formula	symmetry	method	result
Pd4In	I4/m	r2SCAN meta-GGA	E_form -0.41 eV/atom
hexagonal RbScCl3	P63/mmc	r2SCAN meta-GGA	calculated band gap 0.00 eV
tetragonal HfPt2Cu	I4/mmm	r2SCAN meta-GGA	E_form -0.92 eV/atom
cubic RhZn	Pm-3m	DFT (PBE)	shear modulus μ 73.9 GPa; modulus of elasticity 194 GPa
Ba2LuWO6	I4/mmm	r2SCAN+U	maximum on-site magnetic moment 0.42 Bohr magnetons; spontaneous magnetization 0.00 T; energy of the lowest non-ferromagnetic order relative to the ferromagnetic state -27 meV per magnetic atom
tetragonal Rb2NaLuBr6	I4/m	r2SCAN+rVV10	E_form -2.03 eV/atom
hexagonal CaLuIr3Al	P-6m2	r2SCAN meta-GGA	total magnetic moment per atom 0.00 μB/atom
triclinic C4O2N4S2	P-1	r2SCAN+D4	E_form 0.02 eV/atom
orthorhombic Fe3O4	Pmma	r2SCAN meta-GGA	calculated band gap 0.00 eV
orthorhombic YCu2As2	Pnma	r2SCAN meta-GGA	total magnetic moment per atom 0.00 μB/atom
CdI2-type VI2	P-3m1	r2SCAN meta-GGA	FM stabilisation energy with both spin configurations on a common structure -8.9 meV per magnetic atom; Δ(E_AFM − E_FM) per +1% volumetric strain 0.64 meV per magnetic atom; FM/AFM ratio of local magnetic moment magnitudes 1.02; absolute change in E_AFM − E_FM at ΔV/V = +1% 0.64 meV per magnetic atom; magnitude of the volume change needed to make the two magnetic orders degenerate 3.5 %
orthorhombic IF3	Pnma	r2SCAN+D4	lattice energy (E_latt) 86.7 kJ/mol
orthorhombic Cs3CoS3	Cmcm	r2SCAN meta-GGA	average volume per atom 38.4 Å3/atom
monoclinic SrSnP2Se6	Pc	r2SCAN+rVV10	total magnetic moment per atom 0.00 μB/atom
RbLaZnTe3	Cmcm	r2SCAN+rVV10	mass density 5.14 g/cm³; energy relative to competing phases 14 meV/atom; atomization energy per atom 3.70 eV/atom
tetragonal CsMnSb2	I4/mmm	r2SCAN+rVV10	maximum on-site magnetic moment 4.05 Bohr magnetons; spontaneous magnetization 0.00 T; abs((N_↑ − N_↓)/(N_↑ + N_↓)) at E_F 0.0 %; energy of the lowest non-ferromagnetic order relative to the ferromagnetic state -144 meV per magnetic atom